GeSb2Se4 in I-4m2, #119 | PET-OMAD-S (machine-learned potential) (remark: doubtful: it includes the strain energy of another functional's geometry) | formation enthalpy: -0.2 eV per atom
K4GeCS6 in P-62m, #189 | DFT (PBE) | shear modulus (VRH average): 6.92 GPa | polycrystalline Young's modulus (Hill): 18.39 GPa | VRH Poisson's ratio: 0.329 | longitudinal wave velocity of the polycrystalline aggregate: 3.645 km s⁻¹ | v_t (polycrystal): 1.839 km s⁻¹
Sb2SSeI2 in Pmn2_1, #31, +5.4% shear strain between [100] and [001] | PBE+D3(BJ) (remark: doubtful) | harmonic mean of the directional hole effective masses: 1.055 m_0
In8Te4Se3S, free-standing 2D crystal | DFT (PBE) | average electron effective mass: 0.19 m_0
Ti3VO8 in Cm, #8, -1% biaxial strain in the (001) plane | DFT (PBE) | net magnetization: 0.1 μB per atom
In6AlPAs6 in Cm, #8 | r2SCAN meta-GGA | average electron effective mass: 0.04 m_0
MoSTe in R3m, #160, +2% uniaxial strain along [1-100] | optB86b-vdW | atomic volume: 21 A^3/atom
TiVO4 in Cmmm, #65 | SevenNet-0 (machine-learned potential) | atomic volume: 11 A^3/atom
K5NaSe3 in P-62m, #189, on the lattice of K5AgSe3 | DFT (PBEsol) (remark: doubtful) | harmonic mean of the directional hole effective masses: 1.255 m_0
Sr2RhO2S2 in Imm2, +1% biaxial strain in the (001) plane | MACE-MPA-0 (machine-learned potential) (remark: doubtful: it relaxed to a cell whose proportions differ from the given one's by over 8%) | atomic volume: 20 A^3/atom
KNaTa2O6 in P4/mmm, #123, -1.2% biaxial strain in the (110) plane | SevenNet-0 (machine-learned potential) | atomic volume: 13 A^3/atom
HfNbIr2O8 in C2/m, #12 | DFT-LDA (remark: doubtful: it includes the strain energy of another functional's geometry) | formation enthalpy: -2.2 eV per atom